Simulation summary

NaAg2 (Fd-3m), at 2.5 GPa by GGA-PBEsol -> D$_{calc}$ 6.819 g/cc